Computed values

MgZnO2 (space group P-4m2), at 5 GPa
functional: DFT (r2SCAN)
cell length a: 3.206 Å
c lattice constant: 4.445 Å
mass density: 4.422 g cm⁻³
average nearest-neighbor distance: 1.945 Å
minimum first-shell distance around O: 1.939 Å
longest O bond length in the first coordination shell: 1.962 Å

CsRbH2Se2 (space group P1)
functional: DFT (r2SCAN)
relative permittivity εr (electronic contribution, averaged over directions): 2.849
static refractive index n(0) averaged over directions: 1.688